DFT results

* LaSnBr5 (P21/m, no. 11): r2SCAN+rVV10 nearest neighbours (Sn–Br) 2.83 Å, nearest neighbours (La–Br) 2.87 Å
* CsBa2Ti2F11 (I-4m2): r2SCAN+U nearest neighbours (Ti–F) 1.96 Å, nearest neighbours (Ba–F) 2.78 Å, nearest neighbours (Cs–F) 3.15 Å
* AlTi7N8 (Fm-3m, no. 225): r²SCAN nearest neighbours (Al–N) 2.04 Å, nearest neighbours (Ti–N) 2.11 Å
* Cu2CdMnS4 (I-42m): r²SCAN nearest neighbours (Cu–S) 2.28 Å, nearest neighbours (Mn–S) 2.30 Å, nearest neighbours (Cd–S) 2.54 Å
* La2Pt4InAl3 (P-4m2): r²SCAN nearest neighbours (Pt–Al) 2.46 Å, nearest neighbours (Pt–In) 2.68 Å, nearest neighbours (La–Pt) 3.33 Å
* Zr2In (P63/mmc, no. 194): r²SCAN nearest neighbours (Zr–In) 2.92 Å, nearest neighbours (Zr–Zr) 3.03 Å
* CaSn2Te3 (Immm, no. 71): r2SCAN+rVV10 nearest neighbours (Ca–Te) 3.17 Å, nearest neighbours (Sn–Te) 3.17 Å
* BaIr2Al3 (Cmcm, no. 63): r²SCAN nearest neighbours (Ir–Al) 2.50 Å, nearest neighbours (Ba–Al) 3.32 Å